First-principles data

## bis(dimethylamino)dimethylsilane (BDMADMS) adsorbed on the bare Cu(100) surface, molecular adsorption, coverage 0.99 nm⁻²
r²SCAN+rVV10 results
shortest N_ads–Cu_surf bond distance: 2.25 Å
largest change in Si-N bond length on adsorption: 0.061 Å
largest change in C-N bond length on adsorption: 0.036 Å
largest change in Si-C bond length on adsorption: -0.017 Å